Computed values

DFT (PBE) gives a neutral W vacancy in NbW2Si6 (C2/m) (27-atom cell, from the pure elements) a formation energy of 3.49 eV. HSE06 hybrid DFT gives a (001) film of CdO (about 12 Å thick, with Sr for the outermost Cd) a theoretical smallest direct gap of 2.264 eV. r2SCANh+D4 gives a (100) slab of alpha-cadmium sulfate (6.5 Å film) a theoretical smallest direct gap of 5.002 eV. HSEsol predicts that a (010) film of ScIn2AlN4 (about 8 Å thick (on the ordered crystal's own axes), with Sb for the outermost N) has an ionization potential of 5.88 eV. DFT (PBE) predicts that a (010) slab of ordered Sc0.8In0.2N (Immm) (6.8 Å film) has an electron affinity of 3.10 eV. r2SCAN+rVV10 predicts that W2NbMoGe2Si6 (Pm) has a density of states within about 0.4 eV of the Fermi level of 0.215 states/eV per atom. r2SCAN+rVV10 gives a neutral Se vacancy (site 2 of 2) in ZrMoSe2Te2 (Pm) (24-atom cell, from the pure elements) a formation energy of 2.79 eV. DFT-LDA gives a (001) film of Ba2IrO4 (about 13 Å thick (on the ordered crystal's own axes), with Pb for the outermost Ba) a density of states within about 0.2 eV of the Fermi level of 0.539 states/eV per atom. DFT (PBEsol) predicts that the point defect Co_Ni in NiIn2 (I4/mcm) (1 in 8) has a density of states within about 0.4 eV of the Fermi level of 0.522 states/eV per atom. HSE06 hybrid DFT predicts that a two-dimensional (2D) nanosheet of ZrTiSn2S8 has a theoretical band gap of 1.04 eV. DFT (PBEsol) predicts that a (100) slab of NaLiAsPN4 (I-4) (7.4 Å film) has a surface energy of 1.97 J/m2. In the lab, undoped ZrO2 (phase not stated) shows a band gap of 6.0 eV (298 K). DFT (PBEsol) predicts that the point defect Nb_Zr in zirconia (Pnma) (1 in 8) has a theoretical widest gap near the Fermi level of 3.858 eV and a theoretical gap between filled and empty levels of 0.000 eV. Experimentally, TaSi2 (P6422) has a band gap of 0 eV (a metal, no gap). MS2 gives C40 TaSi2 (P6422) a theoretical band gap of 0.00 eV. DFT (PBE) predicts that Na6BiSbO8 (P2) has a bulk modulus of 63 GPa. DFT-LDA gives Bi substituting for Si (site 2 of 2) in GeSi5N8 (I-4) (1 in 20) a net spin moment of the cell of 1 μB and a largest spin moment on one atom of 0.134 μB. RPBE predicts that Co2NiRuSi8 (P4/mmm) (remark: doubtful: it includes the strain energy of another functional's geometry) has an energy of mixing from Ni3RuSi8 and Co3RuSi8 in the Pm-3m structure of -6.477 meV/atom.